DFT results

Calculations on the (100) facet of Ba2IrO3 (Immm, orthorhombic) (film thickness 7.7 Å) with r²SCAN yield a mean NN distance of 2.195 Å, a slab thickness d between the centres of the outermost atoms of 6.923 Å and a minimum interatomic distance of 1.780 Å.
With GGA-PBEsol, we obtain for the (311) facet of L12 Ni3Fe (Pm-3m, cubic) (film thickness 4.2 Å) a mean NN distance of 2.330 Å, a slab thickness d between the centres of the outermost atoms of 3.127 Å and a minimum interatomic distance of 2.310 Å.
Calculations on the (11-20) facet of InNiO3 (R3c, rhombohedral) (film thickness 5.2 Å) with r²SCAN yield a mean NN distance of 1.917 Å, a slab thickness d between the centres of the outermost atoms of 4.241 Å and a minimum interatomic distance of 1.823 Å.
Calculations on the (100) surface of CeRh2Ge2 (I4/mmm) (6.2 Å film) with GGA-PBEsol yield a mean NN distance of 2.541 Å, a slab thickness d between the centres of the outermost atoms of 4.344 Å and a minimum interatomic distance of 2.366 Å.
With r²SCAN, we obtain for the (10-10) facet of NiRhF6 (R-3, rhombohedral) (film thickness 5.7 Å) a mean NN distance of 1.899 Å, a slab thickness d between the centres of the outermost atoms of 6.733 Å and a minimum interatomic distance of 1.826 Å.
With r²SCAN, we obtain for the (100) facet of WCrB (Immm, orthorhombic) (film thickness 9.1 Å) a mean NN distance of 2.082 Å, a slab thickness d between the centres of the outermost atoms of 7.621 Å and a minimum interatomic distance of 1.746 Å.
Calculations on the (110) surface of MgMo4Ir5 (P4/mmm) (7.8 Å film) with r²SCAN yield a mean NN distance of 2.625 Å, a slab thickness d between the centres of the outermost atoms of 6.832 Å and a minimum interatomic distance of 2.574 Å.
With GGA-PBEsol, we obtain for the (101) facet of BaMn2Ge2 (I4/mmm, tetragonal) (film thickness 7.7 Å) a mean NN distance of 2.559 Å, a slab thickness d between the centres of the outermost atoms of 5.751 Å and a minimum interatomic distance of 2.320 Å.
With r²SCAN, we obtain for the (010) facet of Ag4Al5 (P-1, triclinic) (film thickness 8.5 Å) a mean NN distance of 2.695 Å, a slab thickness d between the centres of the outermost atoms of 7.570 Å and a minimum interatomic distance of 2.659 Å.
Calculations on the (110) facet of MnFe8 (I4/mmm, tetragonal) (film thickness 17.7 Å) with GGA-PBEsol yield a mean NN distance of 2.396 Å, a slab thickness d between the centres of the outermost atoms of 15.73 Å and a minimum interatomic distance of 2.352 Å.
With r²SCAN, we obtain for the (010) facet of NiSbAs (Pmn21, orthorhombic) (film thickness 9.8 Å) a mean NN distance of 2.375 Å, a slab thickness d between the centres of the outermost atoms of 9.312 Å and a minimum interatomic distance of 2.260 Å.
Calculations on the (100) facet of Hf4MoGe3 (I4/mcm, tetragonal) (film thickness 10.4 Å) with r²SCAN yield a mean NN distance of 2.702 Å, a slab thickness d between the centres of the outermost atoms of 9.616 Å and a minimum interatomic distance of 2.636 Å.
With r²SCAN, we obtain for the (010) surface of SrCaAuZn (Amm2) (6.5 Å film) a mean NN distance of 2.907 Å, a slab thickness d between the centres of the outermost atoms of 4.452 Å and a minimum interatomic distance of 2.618 Å.
With GGA-PBEsol, we obtain for a slab model of the (110) surface of ordered W0.5Mo0.5Ge2 (≈9 Å thick, Mo → Ti substitution at the outermost Mo sites) a mean NN distance of 2.620 Å, a thickness between the outermost atoms of 7.213 Å and a nearest-neighbor distance between a substituted site and the rest of the film of 2.687 Å.
With r²SCAN, we obtain for the (100) facet of Sr3Mg2Zn7 (C2/m, monoclinic) (film thickness 9.3 Å) a mean NN distance of 2.809 Å, a slab thickness d between the centres of the outermost atoms of 8.175 Å and a minimum interatomic distance of 2.613 Å.
With r²SCAN, we obtain for the (100) facet of BaHgAsF (P4/nmm, tetragonal) (film thickness 8.9 Å) a mean NN distance of 2.616 Å, a slab thickness d between the centres of the outermost atoms of 7.040 Å and a minimum interatomic distance of 2.547 Å.
With r²SCAN, we obtain for the (100) facet of CuAsTe3 (Cmc21, orthorhombic) (film thickness 8.5 Å) a mean NN distance of 2.616 Å, a slab thickness d between the centres of the outermost atoms of 7.457 Å and a minimum interatomic distance of 2.518 Å.
Calculations on a slab model of the (100) surface of KMnF3 (≈9 Å thick, F → Cl substitution at the outermost F sites) with GGA-PBEsol yield a mean NN distance of 2.227 Å, a thickness between the outermost atoms of 9.230 Å and a nearest-neighbor distance between a substituted site and the rest of the film of 2.280 Å.
With r²SCAN, we obtain for the (001) facet of Mg2Si (Pnma, orthorhombic) (film thickness 8.0 Å) a mean NN distance of 2.664 Å, a slab thickness d between the centres of the outermost atoms of 6.136 Å and a minimum interatomic distance of 2.634 Å.
With HSE06+D3, we obtain for an isolated sheet of Pt3PdS8 (R-3m, rhombohedral) (2-layer) a mean NN distance of 2.368 Å, a thickness between the outermost atoms of 8.042 Å and an average layer-to-layer distance of 5.579 Å.
With r²SCAN, we obtain for the (110) facet of TaPtZn2 (P4mm, tetragonal) (film thickness 6.0 Å) a mean NN distance of 2.624 Å, a slab thickness d between the centres of the outermost atoms of 4.699 Å and a minimum interatomic distance of 2.591 Å.
Calculations on the (11-20) facet of Hf2ZrTiN4 (P3m1, trigonal) (film thickness 7.7 Å) with r²SCAN yield a mean NN distance of 2.107 Å, a slab thickness d between the centres of the outermost atoms of 6.232 Å and a minimum interatomic distance of 1.972 Å.
Calculations on the (001) facet of VPd (P4/nmm, tetragonal) (film thickness 17.8 Å) with r²SCAN yield a mean NN distance of 2.577 Å, a slab thickness d between the centres of the outermost atoms of 16.44 Å and a minimum interatomic distance of 2.568 Å.
With HSE, we obtain for the (11-20) facet of RaGaAs (P3m1, trigonal) (film thickness 10.9 Å) a mean NN distance of 2.865 Å, a slab thickness d between the centres of the outermost atoms of 9.057 Å and a minimum interatomic distance of 2.538 Å.
Calculations on the (110) surface of TaRhCoZn (F-43m) (4.2 Å film) with GGA-PBEsol yield a mean NN distance of 2.427 Å, a slab thickness d between the centres of the outermost atoms of 2.499 Å and a minimum interatomic distance of 2.339 Å.
Calculations on a sheet of InGaSTe (P-3m1) (2 layers) with HSE06+D3 yield a mean NN distance of 2.571 Å, a thickness between the outermost atoms of 13.44 Å and an average layer-to-layer distance of 8.024 Å.
With GGA-PBEsol, we obtain for the (110) surface of HfFe2Ge (Fm-3m) (16.7 Å film) a mean NN distance of 2.523 Å, a slab thickness d between the centres of the outermost atoms of 14.88 Å and a minimum interatomic distance of 2.442 Å.
With r²SCAN, we obtain for the (10-11) facet of Ta2W (P-3m1, trigonal) (film thickness 9.2 Å) a mean NN distance of 2.673 Å, a slab thickness d between the centres of the outermost atoms of 8.221 Å and a minimum interatomic distance of 2.592 Å.
Calculations on the (11-20) surface of Ta3Ru4Al (R-3m) (4.4 Å film) with r²SCAN yield a mean NN distance of 2.536 Å, a slab thickness d between the centres of the outermost atoms of 2.269 Å and a minimum interatomic distance of 2.474 Å.
Calculations on SnPb3HgSe5 (Cm, monoclinic) with r²SCAN (remark: doubtful: the cells may differ in a second way, such as a distortion that only some of them made, so their differences needn't come from the stated change) yield a mean NN distance of 2.896 Å, an a of 14.23 Å, a conventional-cell β of 117.4 deg and a Sn–neighbour distance averaged over the 6 closest atoms of 3.024 Å.
Calculations on the (001) facet of HfSn2SiO8 (Immm, orthorhombic) (film thickness 10.0 Å) with HSE yield a mean NN distance of 1.870 Å, a slab thickness d between the centres of the outermost atoms of 9.386 Å and a minimum interatomic distance of 1.726 Å.
With HSE, we obtain for the (100) facet of LaAgOSe (P4/nmm, tetragonal) (film thickness 10.2 Å) a mean NN distance of 2.483 Å, a slab thickness d between the centres of the outermost atoms of 8.386 Å and a minimum interatomic distance of 2.208 Å.